1. amorphous SiO2 with 4.1 F per nm², reaction RuO4 → RuO4 (which only trades O with the surface, and is left with no bond to it), 1.45 nm² cell, gas at 10 Pa: transition-state theory on ωB97M-V//r2SCAN+rVV10 (remark: r2SCAN+rVV10 missed its lab check on sticking probabilities; its electronic state is in doubt; one patch of a glass that a learned potential made; the slab has a lower form; with estimated vibrations) Arrhenius activation energy for reaction from the adsorbed state (250 °C) 2.45 eV, log10 of the surface reaction rate constant relative to the adsorbed state, k in s⁻¹, T = 250 °C -12.5, log10 of the reaction probability at 250 °C -23.9
2. gas-phase reaction of RhCl(PF3)2 with HCl giving the oxidative-addition product RhHCl2(PF3)2: ωB97M-V//ωB97X-D3(BJ) (remark: this method missed its lab check on transition metals' reaction enthalpies) ΔH of reaction at 298 K -55.8 kJ mol⁻¹, molar Gibbs energy change on reaction at 100 °C and a pressure of 1 bar 0.8 kJ mol⁻¹, molar Gibbs energy change on reaction at 200 °C and a pressure of 1 bar 16.0 kJ mol⁻¹, molar Gibbs energy change on reaction at 300 °C and a pressure of 1 bar 31.2 kJ mol⁻¹, molar Gibbs energy change on reaction at 400 °C and a pressure of 1 bar 46.1 kJ mol⁻¹